According to r2SCAN, the neutral B self-interstitial in W3RhB3 (Cmcm) (42-site supercell) has an electronic density of states near the Fermi level (within about 0.4 eV) of 0.367 states/eV per atom.
At the PBEsol level, a Zn substitutional on Ga in NiGa4Al (I4/mcm) (1 out of 16) (remark: doubtful) shows an electronic density of states near the Fermi level (within about 0.4 eV) of 0.278 states/eV per atom.
According to DD-RSH-CAM, a Zr substitutional on La in MgLa2SnO6 (R-3) (1 out of 6) has a calculated maximum bandgap in the neighbourhood of the Fermi energy of 2.772 eV, a calculated gap between the highest occupied and lowest unoccupied levels of 1.978 eV, a net spin magnetisation per cell of 1 μ_B and a largest atomic spin magnetic moment of 0.369 μ_B.
At the r2SCANh level, Se substituting for O (site 4 of 4) in UCu2P2O10 (C2/m) (1 in 20) shows a calculated gap between the highest occupied and lowest unoccupied levels of 1.482 eV, a net spin magnetisation per cell of 0.000 μ_B and a largest atomic spin magnetic moment of 0.767 μ_B.
According to HSE06, a Sb substitutional on W (next to 6 Se) in W3MoSe3Te5 (P3m1) (1 out of 9) has a calculated gap between the highest occupied and lowest unoccupied levels of 0.000 eV.
According to HSE06, the RbIn4I5(1 1 0) surface (I4/m) (7.7 Å thick) has a calculated electronic band gap of 3.10 eV.
At the rVV10 level, a neutral S interstitial in W3MoS6Se2 (P-6m2) (36-atom cell) shows a calculated gap between the highest occupied and lowest unoccupied levels of 0.022 eV.
At the PBEsol level, the (100) surface of D022 VAl3 (I4/mmm) (3.7 Å film) shows a magnetic moment per atom of 0.39 μB per atom.
At the HSE06 level, a Ni substitutional on Co in SrY3Co (R-3m) (1 out of 7) shows an electronic density of states near the Fermi level (within about 0.4 eV) of 1.037 states/eV per atom.
According to r2SCAN, ScAgGe (P-62m) has an atomic volume of 18.4 Å^3/atom.
According to r2SCAN+D3(BJ), a freestanding sheet of Ga2Te5 (C2/m) (number of layers: 1) has a cleaving energy of 0.30 J/m2.
According to PBEsol, a Mn substitutional on Ge in L12 Fe3Ge (1 out of 8) (remark: doubtful) has an electronic density of states near the Fermi level (within about 0.4 eV) of 0.890 states/eV per atom, a spin polarization around the Fermi energy of -41.32 %, a net spin magnetisation per cell of 46.13 μ_B and a largest atomic spin magnetic moment of 2.917 μ_B.